Computed values

compound; space group; theory; remark; energy of mixing from RbAsF4 and RbAsCl4 in the C2 structure [meV/atom]
Rb₂As₂Cl₃F₅; #1; GGA-PBEsol; doubtful: the cell and its end members may not have kept one structure; 0.681